When a substrate-free HfO<sub>2</sub> film with a thickness of 8 cation layers, cut parallel to the (011) plane of the polar Pca21 crystal (polar axis c, with 1 × (O replaced by 2 Cl) on each face per 37 Å² cell) is calculated with r2SCAN+rVV10 (remark: not checked against measurements; it may have no barrier to the lower form; only metastable), the mean bond length of Cl bound to 1 cation (at the polarization's negative face) is 2.35 Å, the mean Bader charge of Cl bound to 1 cation (at the polarization's negative face) is -0.63 e, the mean bond length of chlorine with 2 cation neighbours on the negatively polarised face is 2.69 Å, the mean Bader charge on Cl atoms coordinated to 2 cations on the negatively poled surface is -0.69 e, the mean bond length of oxygen with 3 cation neighbours on the negatively polarised face is 2.08 Å and the mean Bader charge on O atoms coordinated to 3 cations on the negatively poled surface is -1.28 e.
When the elementary step NiCl<sub>2</sub>* + * → NiCl* + Cl* on NiSi<sub>2</sub>(111) with Si termination is calculated with RPBE//rev-vdW-DF2 (remark: it probably has a faster way to split; the top lies below the separated reactants or products), the reaction barrier measured from the adsorbed reactant is -0.04 eV and the apparent activation barrier, referenced to the gas-phase reactant is -2.18 eV.
When the aqueous conversion of [Cu(NH3)(OH)(H2O)3]⁺ (square pyramidal, doublet) to [Cu(NH3)(OH)(H2O)4]⁺ (octahedral, doublet) (balanced by liquid water) is calculated with r2SCAN-D4/SMD//B3LYP-D4 with no outer waters (remark: not checked against measurements), the standard Gibbs energy change (ΔG°, 25 °C) is 8.3 kJ/mol.
We ran r2SCAN+rVV10 on aniline adsorbed on Si(100)-(2×1), with one NH2 and one H on each dimer, and every NH2 on the same side of the row (coverage 0.85 per nm², intact) (remark: not checked against measurements) and found that its ΔE<sub>ads</sub> (negative means binding) is -0.65 eV.
When the gas-phase ion-pair formation e⁻ + Si(OH)(OEt)3 → Si(OEt)3⁺ + OH⁻ + e⁻ is calculated with B2GP-PLYP-D3(BJ)//ωB97X-D3(BJ) (remark: not checked against measurements), the 0 K thermochemical threshold energy is 9.80 eV.
We ran r²SCAN on an In atom (bonded to 5 O; 3.38 Å from the defect) at interstitial H (charge -1; as H on metal; nearest metals In at 2.0 Å, In at 2.0 Å, In at 2.6 Å, In at 2.8 Å and In at 3.4 Å) in glassy In<sub>2</sub>O<sub>3</sub> (remark: such values missed their lab check, which had only other elements; a learned potential made the glass; usually not the lowest form at this charge) and found that its nuclear quadrupole interaction constant C_Q(¹¹⁵In) is 310 MHz and its asymmetry η<sub>Q</sub> of the quadrupole coupling tensor is 0.47.
We ran PBEsol on HSE06 geometries on B at the Ge position in alpha-quartz GeO<sub>2</sub> (#152) (charge 0, spin 1/2, about C1 symmetry, nucleus: O with 1 Ge at 1.78 Å, with the most spin) and found that its ¹⁷O isotropic hyperfine coupling constant is -19.8 MHz, its ¹⁷O dipolar hyperfine coupling T (A∥ = a<sub>iso</sub> + 2T) is -124 MHz, its oxygen-17 quadrupole coupling constant (QCC) is -13.1 MHz and its spin density integrated over the atom's Voronoi cell is 0.865 electrons.
When GaCl3 adsorbed on Ru(0001), with a quarter layer of O in hcp hollows (2×2) (coverage 0.99 per nm², intact) is calculated with rev-vdW-DF2 (remark: at best metastable, as a reacted form is lower in r2SCAN+rVV10), the closest bonding distance of adsorbate Cl to surface Ru is 2.47 Å.
When the reaction Si-N + H2O → Si-OH + H-N of one molecule with one Si-N bond in amorphous Si2N2O (at one 1.75 Å bond picked as typical, with the attacked Si bonded to 1 O and 3 N, and the leaving N to 3 Si at angles of 87° and 134° to the bond) is calculated with rev-vdW-DF2 on r2SCAN+rVV10 geometries (remark: barely checked against measurements; a learned potential made the glass; probably about 0.2 eV too low, to judge by coupled cluster on molecules; the attacked bond doesn't fully break), the relative TS energy ΔE<sub>TS</sub> (w.r.t. the gas-phase reactant and guest-free glass) is 2.46 eV.
When the oxygen vacancy (V_O) after addition of H and F, in the interfacial region of amorphous SiO<sub>2</sub> on amorphous InGaZnO<sub>4</sub> (model 2) (1.2 Å into the amorphous InGaZnO4 from interface 1) is calculated with HSE06 (remark: one site in one model; shallow levels aren't counted), the lowest-formation-energy charge state across the whole amorphous InGaZnO<sub>4</sub> band gap is 2 e.
We ran ωB97M-V//ωB97X-D3(BJ) on the Ir(CO)<sub>2</sub>⁻ + Cl dissociation channel of electron attachment to an isolated IrCl(CO)<sub>2</sub> molecule (remark: not checked against measurements; unsure, as CCSD(T) disagrees) and found that its 0 K thermochemical threshold energy is 2.16 eV.
When the 180° domain wall on (010) in polar orthorhombic (Pca21) ZrO2 (with the tetragonal pattern reversed and the polar layers in register, which is locally Pbca, strained across the polar axis by 0% along a and +3% along b) is calculated with r2SCAN+rVV10, the average zirconium bond length within a domain is 2.175 Å, the mean Zr bond length at the domain wall is 2.172 Å and the average bond distance around Zr in the transition state of domain-wall migration is 2.249 Å.